Calculated properties

solid Os(C11H18)(cod) (C11H18 has SMILES C=C(CC(C)=C([CH2-])C)[C-](C)C), molecular crystal, space group P21/c, 4 formula units per primitive cell, hypothetical packing copied from the Ru analogue
functional: rev-vdW-DF2
mean Os-C bond length: 2.245 Å
closest intermolecular C···H contact: 2.65 Å
closest intermolecular H···H contact: 2.11 Å
closest intermolecular C···C contact: 3.30 Å